SiO2(101) (α-cristobalite, 4.9 single silanols/nm²), band of the wag of CH2 bonded to C and N (mixed with the umbrella of CH3 bonded to C; 3 modes per cell) at the reacting site after the step O-H* + Hf(NEtMe)4 → O-Hf(NEtMe)3* + HNEtMe, in-plane cell area of 1.6 nm² by rev-vdW-DF2 (remark: such values missed their lab check in r2SCAN+rVV10; the product may have lower forms) → harmonic vibrational frequency (intensity-weighted average) 1335 cm^-1
otherwise H-terminated Si(110), band of the Si-H stretch of SiH3 bonded to Si (one mode per cell) at the reacting site before the step SiH3* → SiH* + H2(g) (at two bonded surface atoms (Si-SiH3 and Si-H)), in-plane cell area of 1.3 nm² by DFT-PBEsol → harmonic wavenumber 2166 cm^-1